{"compound": "W3Mo3RhPt", "space_group": "P-4m2", "method": "r2SCAN meta-GGA", "a-axis lattice constant [angstrom]": 3.947, "unit cell dimension c [angstrom]": 7.919}
{"compound": "(11-20)-oriented In3Ga2As4Sb surface", "space_group": "R3m", "system": "6.4 Å slab", "method": "r2SCAN meta-GGA", "γ_surf [J/m²]": 0.5}
{"compound": "γ-Ba4Ta2O9", "space_group": "P63/m", "method": "HSE06 hybrid DFT", "remark": "doubtful: it includes the strain energy of another functional's geometry", "formation energy from the elements [eV/atom]": -3.1}
{"compound": "GaGe2Sb", "space_group": "I-42d", "system": "(110) surface, 4.2 Å film", "method": "r2SCAN meta-GGA", "remark": "doubtful: the gap is so narrow that the bands may be crossed or inverted", "computed electronic band gap [eV]": 0.1}
{"compound": "scheelite-type scandium vanadate", "space_group": "I41/a", "system": "Te-on-Sc substitution (Te_Sc), 1/10 substitution", "method": "r2SCAN+D3(BJ)-ATM", "substitutional energy [eV]": 9.2}
{"compound": "Sn3P2Se6", "space_group": "P-3", "method": "WC", "formation energy from the elements [eV/atom]": -0.2}
{"compound": "BaCaZn", "system": "slab model of the (100) surface, approximately 14 Å thick, indexed in the ordered unit cell, with Cd on the outermost Ca sites", "method": "HSE06 hybrid DFT", "D(E) averaged from about 0.2 eV below to about 0.2 eV above EF [states/eV per atom]": 0.836}
{"compound": "(001)-oriented VAl12 surface", "space_group": "Im-3", "system": "7.5 Å slab", "method": "r2SCAN+rVV10", "remark": "doubtful", "D(E) averaged from about 0.2 eV below to about 0.2 eV above EF [states/eV per atom]": 0.350}
{"compound": "(100)-oriented TiCrN surface", "space_group": "P4/nmm", "system": "4.4 Å slab", "method": "DFT (PBEsol)", "remark": "doubtful", "average nearest-neighbor distance [angstrom]": 1.933, "geometric slab thickness excluding atomic radii [angstrom]": 2.959, "separation of the closest pair of atoms [angstrom]": 1.876}
{"compound": "Hg2Zn3SeTe4", "space_group": "Cm", "system": "S-on-Te substitution (STe) (site 3 of 4), 1/12 substitution", "method": "r2SCAN meta-GGA", "a-axis lattice constant [angstrom]": 7.547, "unit-cell edge length b [angstrom]": 4.358, "unit cell dimension c [angstrom]": 18.02, "average distance from the dopant site to its 4 nearest neighbors [angstrom]": 2.463, "change in average atomic volume [%]": -2.210}
{"compound": "Zr2N2O", "space_group": "C2/m", "system": "neutral missing Zr atom (VZr) (5-fold site), 30 atoms per supercell", "method": "r2SCAN meta-GGA", "average outward relaxation of the first-neighbor shell around the defect [angstrom]": 0.340, "largest displacement of a host atom [angstrom]": 1.318}
{"compound": "Ag3AuSe2", "space_group": "R32", "method": "r2SCAN meta-GGA", "computed ε(lowest unoccupied) − ε(highest occupied) [eV]": 0.174}
{"compound": "Sr2Ag2Ga", "space_group": "C2/c", "method": "r2SCAN+rVV10", "mean atomic volume [Å^3/atom]": 26}
{"compound": "Cd3ZnSSe3", "space_group": "Amm2", "method": "HSE06 hybrid DFT", "mean atomic volume [Å^3/atom]": 27}
{"compound": "Ta6WMo", "space_group": "I4/mmm", "system": "neutral Mo antisite on the W site (MoW), 32-atom supercell, elemental reference states", "method": "PET-OMAD-S (machine-learned potential)", "ΔEf [eV]": -0.2}
{"compound": "(11-20)-oriented MgLa2SnO6 surface", "space_group": "R-3", "system": "8.5 Å slab", "method": "DFT (PBEsol)", "computed Eg^dir [eV]": 2.681}
{"compound": "Pt2Sn3", "space_group": "P63/mmc", "system": "Al substituting for Sn (10-fold site), 4.17% Al", "method": "HSE06 hybrid DFT", "D(E) averaged from about 0.4 eV below to about 0.4 eV above EF [states/eV per atom]": 0.258}
{"compound": "Rb2K4SbBi", "space_group": "P-6m2", "system": "Ba-on-Rb substitution (BaRb) (next to 3 Bi and 6 K), 1/6 substitution", "method": "HSE06 hybrid DFT", "remark": "doubtful: it includes the strain energy of another functional's geometry", "substitutional energy [eV]": -0.5}
{"compound": "Ti6As2O", "space_group": "C2/m", "method": "DFT-LDA", "remark": "doubtful: it includes the strain energy of another functional's geometry", "formation energy from the elements [eV/atom]": -1.3}
{"compound": "(110)-oriented V3Cr5 surface", "space_group": "P4/mmm", "system": "6.1 Å slab", "method": "HISS", "computed electronic band gap [eV]": 0.0}
{"compound": "Co4Ni5", "space_group": "I4/mmm", "method": "DFT (PBEsol)", "single-crystal elastic constant C13 [GPa]": 190.9, "single-crystal elastic constant C33 [GPa]": 324.7, "single-crystal elastic constant C44 [GPa]": 171.3, "maximum local spin moment [μ_B]": 1.672, "VRH Poisson's ratio": 0.285, "longitudinal acoustic velocity (polycrystalline average) [km s⁻¹]": 6.481}
{"compound": "(11-20)-oriented calcium zinc oxysulfide surface", "space_group": "P63mc", "system": "7.5 Å slab", "method": "r2SCAN+D3(BJ)-ATM", "remark": "doubtful: it includes the strain energy of another functional's geometry", "γ_surf [J/m²]": 0.9}
{"compound": "MgHg2STe2", "space_group": "Cm", "system": "P-on-Te substitution (PTe) (next to 3 Hg and 1 Mg), 1/12 substitution", "method": "SG4", "remark": "doubtful: it includes the strain energy of another functional's geometry", "substitutional energy [eV]": 1.2}
{"compound": "(11-20)-oriented AgAuAl2O4 surface", "space_group": "P-6m2", "system": "7.2 Å slab", "method": "HSE06 hybrid DFT", "ionization energy [eV]": 4.8}